Q: What does r²SCAN+D3(BJ) give for a sheet of Hf2VTe6 (C2/m) (1 layer)?
A: The E_form is -0.68 eV/atom.

Task: estimate the DFT (PBEsol) result for SrPb2Zr3F18 (Immm) (remark: doubtful).
Answer: m_e* 1.91 m_0

Q: What does MS2 give for Ti2MoAl2 (P-1)?
A: The theoretical electronic band gap is 0.00 eV.

Q: What does HSE06 hybrid DFT give for In-site Zn (Zn_In) in Na5InS4 (P2_1/m) (1/4 substitution) (remark: doubtful: it includes the strain energy of another functional's geometry)?
A: The substitutional energy is 1.89 eV.

Task: estimate the PBEsol+DMFT result for TaNi2Zn (P4/mmm).
Answer: highest long-lived on-site d-electron moment in the paramagnetic (PM) phase 0.051 μ_B, maximum instantaneous local moment of a d shell 0.987 μ_B and m*/m_band 1.207

Task: estimate the r2SCAN meta-GGA result for a neutral interstitial Li atom (Li_i) in FrAsTeO6 (P312) (27 atoms per supercell) (remark: doubtful: the cell's symmetry or starting geometry may have kept it from a lower structure).
Answer: largest displacement magnitude among host-lattice atoms 0.355 angstrom

Q: What does DFT (PBEsol) give for Te-site I (I_Te) (site 3 of 3) in Cu2SiTe3 (Cc) (1/18 substitution)?
A: The substitutional energy is 0.57 eV.

Q: What does PBEsol+DMFT give for TiNb3Co8 (P3m1)?
A: The highest long-lived on-site d-electron moment in the paramagnetic (PM) phase is 0.386 μ_B and the maximum instantaneous local moment of a d shell is 1.769 μ_B.